Calculated properties

Task: estimate the r²SCAN+rVV10 result for the ligand transfer F* + SiCl3(CH3) → Cl* + SiFCl2(CH3), which hands Cl to a top Al atom (originally bonded to 2 O and 2 F) on fluorinated α-Al2O3 (0001) surface with an F coverage of 10.2 nm⁻² (surface unit cell of 1.37 nm²) (remark: the starting site has a lower form).
Answer: length of the Cl–Al bond formed in the reaction, in the product geometry 2.06 angstrom

Q: What does r²SCAN+rVV10 give for the reaction O-AlMeCl* + H → O-AlMe* + HCl (ligand's removal by a hydrogen atom; following O-H* + AlMe2Cl → O-AlMeCl* + CH4; the grafted Al is bonded to one O and one OH of the surface) on (101)-oriented alpha-cristobalite SiO2 with a silanol number of 4.9 OH/nm2 (all single silanols) (1.63 nm² surface cell) (remark: no other adsorption site was searched)?
A: The ZPE contribution to the adsorption energy of the intact reactant is 0.03 eV.

Task: estimate the r²SCAN+rVV10//rev-vdW-DF2 result for BH3* dissociation into BH2* + H* on the Ru(10-15) surface at an acac coverage of 1.8 nm⁻² (1.69 nm² cell, acac: acetylacetonate) (remark: the same calculation in rev-vdW-DF2 missed its lab check on clean surfaces' barriers; the barrier may be too high, as the path starts above the reactants' lowest state).
Answer: reaction barrier measured from the adsorbed reactant 0.39 eV and reverse activation energy relative to the separately adsorbed products 1.25 eV

Task: estimate the HSE06 ΔSCF on r²SCAN+rVV10 geometries result for a surface Hf atom (bonded to 6 O, and to N of the adsorbate; 1.8 Å below the adsorbate-free surface's top heavy atom; one of 2 alike) beside the adsorbed product of the step O-H* + ZrCp(NMe2)3 → O-Zr(C5H5)(NMe2)2* + HNMe2 on hydroxylated m-HfO2(-111) slab with 2.3 singly coordinated and 2.3 bridge-bonded OH groups per nm² of surface (adsorbed at an areal density of 0.76/nm²) (remark: its lab check passed, but had no case like this; the product may have lower forms; less sure for a transition metal in a compound).
Answer: Hf 4f7/2 chemical shift referenced to the substrate's own Hf 4f7/2 line 0.02 eV

Task: estimate the RPBE//rev-vdW-DF2 result for Zn(C2H5)2 adsorbed on Mo(110) precovered with 5.3 I per nm² (1.12 nm² cell) (remark: the same calculation in rev-vdW-DF2 missed its lab check on clean surfaces; an adsorbed state may be short-lived; it may split as it lands).
Answer: change in adsorption energy relative to the clean surface (positive = weaker binding) 1.40 eV

Task: estimate the LDA result for anatase-structured TiO2–GeO2 ordered as a (100) superlattice (3 and 1 cation planes in turn, stress-free, space group Pmma, the ideal anatase cell's axes, single domain at 0 K and fixed strain) (remark: the same calculation in r2SCAN+rVV10 missed its lab check).
Answer: dielectric constant κ normal to the layers, averaged over the field range ±1 MV/cm 30.7, change in cross-plane polarization from 0 to 1 MV/cm 2.63 μC/cm2 and energy storage density at 1 MV/cm perpendicular to the layers 1.32 J/cm³

Task: estimate the r²SCAN+rVV10 on r²SCAN geometries result for Ba_i in amorphous Si2N2O (Fermi level at the middle of the band gap) (remark: not checked against measurements; a learned potential made the glass; no lower charge was tried; the guest binds to a flaw of the glass in some cells).
Answer: lowest-energy charge state 0.00 e

Q: What does ωB97X-D3(BJ) give for the transition state for the gas-phase protolysis reaction WOF4 + H2O2 → WO(OOH)F3 + HF (reaction path with spin multiplicity 1)?
A: The length of the forming H–F bond is 1.17 angstrom and the MBO of the forming H–F bond is 0.47.

Task: estimate the r²SCAN+rVV10 result for the etch step (*Ge)(*GeH)GeCl2 + Cl2(g) → (*GeH)GeCl3 + *GeCl (Cl2 breaking the Ge-Ge back bond; once the site has reacted with 1 HCl) on Ge(110) with a full layer of H, one on each top Ge atom (surface unit cell of 1.36 nm²).
Answer: ΔZPE of reaction (separated reactants → product) 0.04 eV

Q: What does r²SCAN give for migration of the chromium interstitial in Hf (P63/mmc, no. 194) (remark: this method missed its lab check)?
A: The energy of the highest transition state relative to the substitutional impurity is 2.30 eV.

Q: What does HSE06 give for a substitutional vanadium impurity at the titanium site in anatase (TiO2) (charge 0, spin 1/2, about Cs symmetry, nucleus: V with 6 O at 1.77 to 2.08 Å, part of the defect and with the most spin)?
A: The net unpaired spin inside the atomic Voronoi polyhedron is 0.973 electrons, the s-orbital spin population in the atom's PAW sphere is 0.006 electrons, the integrated p spin density inside the atomic PAW sphere is 0.008 electrons and the d-orbital spin population in the atom's PAW sphere is 0.960 electrons.

Task: estimate the rev-vdW-DF2 result for the reaction Ni(Me-amd)2(g) + [Al(CH3)2Cl]2(g) → NiAl(s) + Al(Me-amd)Cl2(g) + CH3NC(CH3)NCH2(g) + 1/2 H2(g) + 4 CH3(g) (Me-amd: N,N'-dimethylacetamidinate) (remark: this method missed its lab check, putting depositions too far uphill).
Answer: electronic reaction energy ΔEr 6.17 eV, reaction Gibbs energy at 200 °C with all gaseous species at partial pressures of 1 bar 2.52 eV, reaction Gibbs energy at 300 °C with all gaseous species at partial pressures of 1 bar 1.87 eV and reaction Gibbs energy at 400 °C with all gaseous species at partial pressures of 1 bar 1.23 eV

Task: estimate the optB88-vdW//rev-vdW-DF2 result for the reaction Ir(acac)(CO)2(g) + 27/4 O2(g) → Ir(s) + 7 CO2(g) + 7/2 H2O(g) (acac: acetylacetonate) (remark: this method missed its lab check, putting depositions too far uphill).
Answer: electronic reaction energy ΔEr -28.41 eV, reaction Gibbs energy at 200 °C with all gaseous species at partial pressures of 1 bar -29.81 eV, reaction Gibbs energy at 300 °C with all gaseous species at partial pressures of 1 bar -30.12 eV and reaction Gibbs energy at 400 °C with all gaseous species at partial pressures of 1 bar -30.44 eV

Q: What does r²SCAN+rVV10 give for MoS2 (P63/mmc) (2H polytype, in shear on (10-10) along [-12-10], other stresses relaxed)?
A: The shear-induced dilatation at 1.4% shear strain is 0.0 %, the shear-induced dilatation at 3.5% shear strain is 0.1 %, the shear-induced dilatation at 7% shear strain is 0.2 %, the shear-induced dilatation at 10.5% shear strain is 0.5 % and the shear-induced dilatation at 14% shear strain is 0.8 %.

Q: What does rev-vdW-DF2//r²SCAN+rVV10 give for the reaction Y* + TaF5(g) → [1 Ta in Y's place, with 2 F adsorbed]* + YF3(g) at a top Y atom (originally bonded to 5 O) on bare bixbyite Y2O3(111) (1.94 nm² cell) (remark: not checked against measurements)?
A: The ΔE_rxn of the conversion is -2.80 eV.

Q: What does r²SCAN give for a substitutional carbon impurity at the oxygen site adjacent to a substitutional tantalum impurity at the hafnium site (C(O)–Ta(Hf)) in HfZrO4 (hafnium zirconium oxide) (Pc, no. 7) (ordered alloy, ground-state structure in each charge state) (remark: not checked against measurements)?
A: The lowest of the three principal elastic dipole components, charge -3, Fermi level pinned to the VBM (positive = lattice dilation) is 6.4 eV, the elastic dipole P_mid (intermediate eigenvalue, positive for outward expansion of the crystal), charge -3, EF = VBM is 13.4 eV and the largest principal value of the elastic dipole tensor in charge state -3 with the Fermi level at the VBM (positive for lattice expansion) is 23.1 eV.